First-principles data

V3SiC2 [P6_3/mmc, #194]
functional: phonons alone in r2SCAN, at 300 K
electron mean free path λ at 300 K (r2SCAN, with any SOC correction): 2.9 nm
phonon-limited electrical resistivity at 300 K: 40.38 μΩ-cm